Calculated properties

When RbLi2Br3 (space group Cc) is calculated with r²SCAN+rVV10, the ΔEf is -1.77 eV per atom.
We ran PBE on ThIrSb (space group F-43m) and found that its theoretical minimum direct band gap is 0.26 eV.
We ran PBE on VCoNi₃ (space group Cm) and found that its largest site-resolved magnetic moment is 1.29 μ_B, its magnetization is 0.41 T, its abs(P(EF)) is 48 % and its lowest energy among non-FM spin configurations, referenced to FM is 38 meV per magnetic atom.
When Cs2WO4 (space group Pnma) is calculated with HSEsol, the ΔEf is -2.22 eV per atom.
When Rb₂HgMnF₆ (space group Fm-3m) is calculated with r²SCAN+U, the theoretical E_gap is 1.05 eV.
We ran r²SCAN+rVV10 on Zn₅(ClO₄)(NO₃)₉ (space group P1) and found that its average volume per atom is 11.1 A^3/atom.
We ran r2SCAN on LuUO4 (space group I41/amd) and found that its average volume per atom is 12.4 A^3/atom.
When RuP₃ (space group P-1) is calculated with r2SCAN, the theoretical E_gap is 0.88 eV.